compound & system & theory & remark & result \\
\hline
gaseous NbCl5(py) & name: pentachloro(pyridine)niobium & B2GP-PLYP-D3(BJ)//ωB97X-D3(BJ) & not checked against measurements & vertical ionization energy 10.36 eV; adiabatic ionization energy 9.35 eV; vertical electron affinity 2.28 eV; adiabatic electron affinity 2.69 eV; anion vertical detachment energy 2.88 eV \\
gaseous NbCl5(C2H4) & name: pentachloro(ethylene)niobium & B2GP-PLYP-D3(BJ)//ωB97X-D3(BJ) & not checked against measurements & vertical ionization energy 10.60 eV; adiabatic ionization energy (the cation is rearranged) 9.24 eV; vertical electron affinity 2.62 eV; adiabatic electron affinity 3.06 eV; anion vertical detachment energy 3.27 eV \\
gaseous TaCl4(hfac) & name: tetrachloro(hexafluoroacetylacetonato)tantalum & B2GP-PLYP-D3(BJ)//ωB97X-D3(BJ) & not checked against measurements & vertical ionization energy 10.53 eV; adiabatic ionization energy 9.94 eV; vertical electron affinity 2.79 eV; adiabatic electron affinity 3.29 eV; anion vertical detachment energy 3.88 eV \\
gaseous ZrH(iPr)3 & name: hydridotriisopropylzirconium & ωB97M-V//ωB97X-D3(BJ) & not checked against measurements & vertical ionization energy 7.81 eV; adiabatic ionization energy (the cation is rearranged) 6.91 eV; adiabatic electron affinity (the anion is rearranged) 0.27 eV; anion vertical detachment energy (the anion is rearranged) 0.53 eV \\
gaseous YH(NEtMe)2 & name: bis(ethylmethylamido)hydridoyttrium & B2GP-PLYP-D3(BJ)//ωB97X-D3(BJ) & not checked against measurements & vertical ionization energy 7.65 eV; adiabatic ionization energy (the cation is rearranged) 6.95 eV; vertical electron affinity 0.17 eV; adiabatic electron affinity 0.48 eV; anion vertical detachment energy 0.71 eV \\